* Ru(0001), with a full layer of H in fcc hollows, inhibitor layer of butanethiol (bound by BuSH → C4H9S* + ½ H2), 1.57 nm² cell, 0.6 molecules per nm²: r2SCAN+rVV10 (remark: this layer may not form) fraction of the surface covered by the molecules' van der Waals spheres 0.20, diameter of the widest opening 9.5 Å, mean height of the molecules' top atoms above the surface 5.7 Å
* amorphous HfO2 with 6.7 OH per nm², inhibitor layer of (dimethylamino)dimethyl(3,3,3-trifluoropropyl)silane (bound by SiMe2(C2H4CF3)(NMe2) + H* → SiC5H10F3* + C2H7N), 1.19 nm² cell, 0.8 molecules per nm²: r2SCAN+rVV10 (remark: one patch of a glass that a learned potential made) fraction of the surface covered by the molecules' van der Waals spheres 0.36, diameter of the widest opening 7.3 Å, mean height of the molecules' top atoms above the surface 4.5 Å
* bare Cu(111) slab, inhibitor layer of dichlorodimethylsilane (bound by SiMe2Cl2 → SiC2H6Cl* + Cl*), 1.48 nm² slab cell, inhibitor loading 0.7 molecules/nm²: r2SCAN+rVV10 (remark: this layer may not form) fraction of the surface covered by the molecules' van der Waals spheres 0.29, diameter of the widest opening 7.1 Å, mean height of the molecules' top atoms above the surface 4.1 Å
* clean TiN(100), inhibitor layer of 1,3-diisopropylimidazol-2-ylidene (bound by IiPr → C9H15N2* + ½ H2), 1.78 nm² slab cell, inhibitor loading 0.6 molecules/nm²: r2SCAN+rVV10 (remark: its electronic state is in doubt) fraction of the surface covered by the molecules' van der Waals spheres 0.30, diameter of the widest opening 8.3 Å, mean height of the molecules' top atoms above the surface 5.3 Å